In the lab, unstrained Zn2SiO4 (willemite) shows a refractive index of 1.691 (natural mineral). Within r²SCAN+D3(BJ)-ATM, zinc silicate-III (space group Pnma) (+0.5% (010) biaxial strain) is found to have a mean electronic relative permittivity of 2.992 and a long-wavelength refractive index (mean over directions) of 1.730.
Ag1 Cs2 F5 (space group P4/mmm) was studied in PBEsol (remark: doubtful: it relaxed to a cell whose proportions differ from the given one's by over 8%), where its elastic constant C44 equals 8.39 GPa, its Poisson's ratio (Hill average) equals 0.312, its longitudinal speed of sound in a polycrystal equals 2.579 km/s, its transverse speed of sound in a polycrystal equals 1.349 km/s and its elastic Debye temperature equals 160.3 K.
In2 Rh2 Sn1 (space group P-3m1) was studied in vdW-DF, where its volume equals 21.0 Å³ per atom.
Ba1 Ra1 Se2 (space group P4/mmm) ((1,1) superlattice) was studied in GAM, where its formation energy equals -1.70 eV per atom.
Within PBEsol, Ba1 Sn2 (space group Imma) is found to have a density of 6.409 g/cm³, a mean distance to the nearest neighbour of 3.212 Å, a lattice constant a of 4.988 Å, a lattice constant b of 7.875 Å, a lattice constant c of 9.888 Å and a mean distance from the Sn site to its 4 nearest neighbours of 3.102 Å.
Ca2 Hf1 O1 S3 (space group Immm) was studied in DD-r²SCANH, where its computed smallest direct gap equals 2.914 eV.
B3 Ga4 P7 (space group R3m) was studied in r2SCAN, where its density equals 3.799 g/cm³, its mean distance to the nearest neighbour equals 2.113 Å, its lattice constant a equals 3.581 Å, its lattice constant c equals 62.35 Å and its mean distance from the P site to its first shell of neighbours equals 2.181 Å.
sodium bisulfide (NaHS) (space group I4/m) (-2.4% (001) biaxial strain) was studied in r2SCAN, where its energy relative to the unstrained cell equals 3.054 meV/atom and its mean in-plane stress, positive in tension equals -1.262 GPa.
YInSb2S8 (space group C2/m) was studied in SevenNet-l3i5+D3(BJ) (machine-learned potential) (remark: doubtful: it relaxed to a cell whose proportions differ from the given one's by over 8%), where its formation energy equals -0.67 eV per atom.
Within PET-OMat-S (machine-learned potential), Ga3 In3 Sb8 Y2 (space group P3m1) (remark: without LO-TO splitting) is found to have a highest zone-center phonon frequency of 198 cm⁻¹.
Ag1 Cu1 In1 (space group I4mm) was studied in optB88-vdW, where its formation energy equals 0.07 eV per atom.
ZnN6 (space group C2) (+3% uniaxial strain along [100]) was studied in DD-RSH-CAM, where its computed band gap equals 6.93 eV.
Within PBEsol, Ta4MoW (space group Cmmm) is found to have a density of states within about 0.4 eV of the Fermi level of 0.927 states/eV per atom, a shear modulus (Hill average) of 73.62 GPa, a Young's modulus (Hill average) of 199.9 GPa, a highest zone-centre vibration of the computed cell of 221.4 cm⁻¹, an energy of mixing from Ta5W and Mo5W in the Cmmm structure of -32.80 meV/atom and a Poisson's ratio (Hill average) of 0.357.
Ga2 In1 P2 Sb1 (space group Imm2) ([010] axis strained uniaxially by -0.75%) was studied in r2SCAN (remark: without LO-TO splitting), where its highest zone-center phonon frequency equals 338 cm⁻¹.
Al2 Ga1 P1 Sb2 (space group P3m1) (+2.4% (0001) biaxial strain) was studied in PBEsol (remark: without LO-TO splitting), where its highest zone-center phonon frequency equals 412 cm⁻¹.
Within r²SCAN+SOC, Nb1 Pd4 Ti1 (space group Cmmm) (remark: doubtful: it includes the strain energy of another functional's geometry) is found to have an energy of mixing from NbPd2 and TiPd2 in the I4/mmm structure of -15.38 meV/atom.
C4 Ge1 Si4 Ta1 (space group Cm) was studied in HSE06, where its computed band gap equals 0.00 eV.
Within HSE06+D3(BJ), AlPSe3 (space group C2/m) is found to have a volume of 24.0 Å³ per atom.
Ac4 As1 Br2 H4 P1 (space group C2/m) was studied in PET-MAD-S 1.6 (machine-learned potential), where its formation energy equals -1.45 eV per atom.
P1 Si1 W2 (space group P4mm) was studied in PET-OMAD-S (machine-learned potential), where its volume equals 13.8 Å³ per atom.
Within Stillinger-Weber (force field), CdHg4SSeTe3 (space group Cm) is found to have a volume of 30.6 Å³ per atom.
Within r²SCAN+D3(BJ)-ATM, Ca2 O10 Si1 Sn1 Ti2 (space group C2) is found to have a mean electron effective mass of 1.17 electron masses.
Mg2Zn3Se3S2 (space group Cm) was studied in r2SCAN, where its static dielectric constant equals 8.1.
Within r²SCAN+rVV10, Au4 Mn1 Zr1 (space group C2/m) is found to have a density of states within about 0.2 eV of the Fermi level of 0.351 states/eV per atom, a spin polarisation near the Fermi level of 17.75 % and a largest spin moment on one atom of 4.344 μB.